clean Ru(0001), reaction Ru(tmm)(CO)3 → Ru(tmm)(CO)2* + CO* (Ru(tmm)(CO)3 = tricarbonyl(trimethylenemethane)ruthenium) at a full inhibitor layer of (tert-butyl)(dimethylamino)dimethylsilane (bound by SiMe2(tBu)(NMe2) → SiC8H20N* + ½ H2; 1.9 per nm²), less one molecule per cell,, A = 1.57 nm², P = 10 Pa
functional: transition-state theory on rev-vdW-DF2//r²SCAN+rVV10
remark: not checked against measurements; an unconfirmed saddle; with estimated vibrations
log10(r<sub>net</sub> / s⁻¹) per site at 150 °C, competing reactions neglected: 4.2
log10(r<sub>net</sub> / s⁻¹) per site at 250 °C, competing reactions neglected: 4.2
log10(r<sub>net</sub> / s⁻¹) per site at 350 °C, competing reactions neglected: 4.1

methyl-terminated amorphous SiO<sub>2</sub> with residual OH (2.8 Si-CH<sub>3</sub> and 1.4 OH per nm²), a model of SiOCH, reaction O-H* + Ni(dmap)2 → O-Ni(dmap)* + Hdmap (Ni(dmap)2 = bis(1-dimethylamino-2-propoxo)nickel) at a full inhibitor layer of (dimethylamino)trimethylsilane (bound by SiMe3(NMe2) + H* → SiC3H9* + C2H7N; 0.7 per nm²), A = 1.45 nm², P = 10 Pa
functional: transition-state theory on optB88-vdW//r²SCAN+rVV10
remark: not checked against measurements; an unconfirmed saddle; one patch of a glass that a learned potential made; the slab may have a lower form; with estimated vibrations
log10(r<sub>net</sub> / s⁻¹) per site at 150 °C, competing reactions neglected: -4.9
log10(r<sub>net</sub> / s⁻¹) per site at 250 °C, competing reactions neglected: -2.8
log10(r<sub>net</sub> / s⁻¹) per site at 350 °C, competing reactions neglected: -1.5

β-Si3N4(0001) with 6.0 OH and 6.0 NH per nm², carrying the product of O-H* + Ru(cymene)(chd) → O-Ru(cymene)(chd·H)*, reaction Ru(cymene)(chd·H)* + H2 → RuH(cymene)(chd·H)* + H* (with that H on an atom that held the fragment), A = 1.50 nm², P = 10 Pa
functional: transition-state theory on HSE06-D3(BJ)//r²SCAN+rVV10
remark: not checked against measurements; a by-product's leaving isn't counted; a lower path may exist; a product has no bond to the surface, and might desorb; other bonds change too; the product can fall back, so it assumes a further step that takes 1 s; the slab has a lower form; with estimated vibrations
log10(r<sub>net</sub> / s⁻¹) per site at 150 °C, competing reactions neglected: -8.2
log10(r<sub>net</sub> / s⁻¹) per site at 250 °C, competing reactions neglected: -5.7
log10(r<sub>net</sub> / s⁻¹) per site at 350 °C, competing reactions neglected: -4.7
log10(r<sub>net</sub> / s⁻¹) per site at 450 °C, competing reactions neglected: -5.2

Mo(110), with half a layer of O in threefold hollows (2×1), reaction HfCp(NMe2)3 → Hf(NMe2)3* + C5H5* (HfCp(NMe2)3 = (cyclopentadienyl)tris(dimethylamido)hafnium), 1.12 nm² cell, gas at 10 Pa
functional: transition-state theory on optB88-vdW//r²SCAN+rVV10
remark: r2SCAN+rVV10 missed its lab check on sticking probabilities; a higher saddle may lie on the way; crowded by its periodic images; the product can fall back, so it assumes a further step that takes 1 s; the saddle may be that of another motion; with estimated vibrations
log10(r<sub>net</sub> / s⁻¹) per site at 150 °C, competing reactions neglected: 1.8
log10(r<sub>net</sub> / s⁻¹) per site at 250 °C, competing reactions neglected: 0.8
log10(r<sub>net</sub> / s⁻¹) per site at 350 °C, competing reactions neglected: -0.1
log10(r<sub>net</sub> / s⁻¹) per site at 450 °C, competing reactions neglected: -1.7

amorphous WO3 with 4.1 OH per nm² (a model of tungsten's native oxide), reaction [C4H9O3P]H* + MoO2Cl2 → [C4H9O3P]MoO2Cl* + HCl at a full inhibitor layer of butylphosphonic acid (bound by BuPO3H2 + OH* → PC4H10O3* + H2O; 1.4 per nm²), less one molecule per cell,, 1.46 nm² cell, gas at 10 Pa
functional: transition-state theory on rev-vdW-DF2//r²SCAN+rVV10
remark: not checked against measurements; a chelated product may be lower; a lower path may exist; from a constrained structure, not a true saddle; one patch of a glass that a learned potential made; the products lie above the transition state; the separated products may be too high; with estimated vibrations
log10(r<sub>net</sub> / s⁻¹) per site at 250 °C, competing reactions neglected: -1.8
log10(r<sub>net</sub> / s⁻¹) per site at 400 °C, competing reactions neglected: -1.0
log10(r<sub>net</sub> / s⁻¹) per site at 550 °C, competing reactions neglected: -0.8

bare W(110), reaction C3H9Si* → CH3* + C2H6Si* at a full inhibitor layer of chlorotrimethylsilane (bound by SiMe3Cl → SiC3H9* + Cl*; 2.0 per nm²), 1.48 nm² cell
functional: transition-state theory on r²SCAN+rVV10
remark: this method missed its lab check on layers' densities and losses; faster ways of decomposing weren't searched; the product can fall back, so it assumes a further step that takes 1 s; the products may lie far above their lowest places; with estimated vibrations
log10(r<sub>net</sub> / s⁻¹) per site at 150 °C, competing reactions neglected: -5.5
log10(r<sub>net</sub> / s⁻¹) per site at 250 °C, competing reactions neglected: -4.5
log10(r<sub>net</sub> / s⁻¹) per site at 350 °C, competing reactions neglected: -3.8
log10(r<sub>net</sub> / s⁻¹) per site at 450 °C, competing reactions neglected: -3.4

amorphous TiO<sub>2</sub> (4.1 OH per nm²) after chemisorption of MoO<sub>2</sub>(acac)2 as O-MoO<sub>2</sub>(acac)* at O-H* sites with release of acetylacetone (Hacac), reaction MoO2(acac)* + H2 → (MoO2(acac)·H2)* (with its H-H bond parted), A = 1.46 nm², P = 10 Pa
functional: transition-state theory on HSE06-D3(BJ)//r²SCAN+rVV10
remark: not checked against measurements; a structure isn't fully relaxed; one patch of a glass that a learned potential made; the precursor's own reaction is doubtful; with estimated vibrations
log10(r<sub>net</sub> / s⁻¹) per site at 150 °C, competing reactions neglected: -20.4
log10(r<sub>net</sub> / s⁻¹) per site at 250 °C, competing reactions neglected: -15.9
log10(r<sub>net</sub> / s⁻¹) per site at 350 °C, competing reactions neglected: -12.8
log10(r<sub>net</sub> / s⁻¹) per site at 450 °C, competing reactions neglected: -10.6

OH-terminated amorphous HfO<sub>2</sub> (6.7 OH nm⁻²), reaction imidazole* → imidazole at a full inhibitor layer of imidazole (bound by imidazole + OH* → C3H3N2* + H2O; 3.3 per nm²), supercell area of 1.19 nm²
functional: transition-state theory on r²SCAN+rVV10
remark: this method missed its lab check on layers' densities and losses; no saddle was found; one patch of a glass that a learned potential made; the loss may only thin the layer; with estimated vibrations
log10(r<sub>net</sub> / s⁻¹) per site at 150 °C, competing reactions neglected: -4.3
log10(r<sub>net</sub> / s⁻¹) per site at 250 °C, competing reactions neglected: -0.1
log10(r<sub>net</sub> / s⁻¹) per site at 350 °C, competing reactions neglected: 2.8
log10(r<sub>net</sub> / s⁻¹) per site at 450 °C, competing reactions neglected: 4.8

OH-terminated amorphous Al<sub>2</sub>O<sub>3</sub> (7.2 OH nm⁻²), reaction O-H* + InCp → O-In* + CpH (InCp = (cyclopentadienyl)indium) at a full inhibitor layer of (dimethylamino)trimethylsilane (bound by SiMe3(NMe2) + H* → SiC3H9* + C2H7N; 2.7 per nm²), A = 1.11 nm², P = 10 Pa
functional: transition-state theory on optB88-vdW//r²SCAN+rVV10
remark: not checked against measurements; one patch of a glass that a learned potential made; the slab has a lower form; with estimated vibrations
log10(r<sub>net</sub> / s⁻¹) per site at 150 °C, competing reactions neglected: -1.4
log10(r<sub>net</sub> / s⁻¹) per site at 250 °C, competing reactions neglected: -1.1
log10(r<sub>net</sub> / s⁻¹) per site at 350 °C, competing reactions neglected: -0.8

clean Cu(111), reaction TiI4 → TiI3* + I* at a full inhibitor layer of aniline (bound by aniline → C6H6N* + ½ H2; 5.4 per nm²), less one molecule per cell,, A = 1.48 nm², P = 10 Pa
functional: transition-state theory on rev-vdW-DF2//r²SCAN+rVV10
remark: not checked against measurements; the product can fall back, so it assumes a further step that takes 1 s; with estimated vibrations
log10(r<sub>net</sub> / s⁻¹) per site at 250 °C, competing reactions neglected: -11.2
log10(r<sub>net</sub> / s⁻¹) per site at 400 °C, competing reactions neglected: -11.5
log10(r<sub>net</sub> / s⁻¹) per site at 550 °C, competing reactions neglected: -11.7

AlN(0001), with NH2 on three in four of the top Al atoms and NH3 on the rest, carrying the product of N-H* + MoOF4 → N-MoOF3* + HF, reaction MoOF3* + H2 → MoHOF2* + HF, 1.00 nm² cell, gas at 10 Pa
functional: transition-state theory on rev-vdW-DF2//r²SCAN+rVV10
remark: not checked against measurements; the polar slab has an unscreened field; the precursor's own reaction is doubtful; the reference surface relaxed to a lower form
log10(r<sub>net</sub> / s⁻¹) per site at 150 °C, competing reactions neglected: -13.9
log10(r<sub>net</sub> / s⁻¹) per site at 250 °C, competing reactions neglected: -10.8
log10(r<sub>net</sub> / s⁻¹) per site at 350 °C, competing reactions neglected: -8.7
log10(r<sub>net</sub> / s⁻¹) per site at 450 °C, competing reactions neglected: -7.2

OH-terminated amorphous InGaZnO<sub>4</sub> (6.9 OH nm⁻²), reaction HfCp(NMe2)3 → Hf(C5H5)(NMe2)2* + NMe2* (with further changes of bonds; HfCp(NMe2)3 = (cyclopentadienyl)tris(dimethylamido)hafnium), A = 1.16 nm², P = 10 Pa
functional: transition-state theory on r²SCAN+rVV10
remark: this method missed its lab check on sticking probabilities; a lower path may exist; crowded by its periodic images; one patch of a glass that a learned potential made; other bonds change too; the product can fall back, so it assumes a further step that takes 1 s; the slab has a lower form; with estimated vibrations
log10(r<sub>net</sub> / s⁻¹) per site at 150 °C, competing reactions neglected: -12.1
log10(r<sub>net</sub> / s⁻¹) per site at 250 °C, competing reactions neglected: -9.7
log10(r<sub>net</sub> / s⁻¹) per site at 350 °C, competing reactions neglected: -8.2
log10(r<sub>net</sub> / s⁻¹) per site at 450 °C, competing reactions neglected: -8.9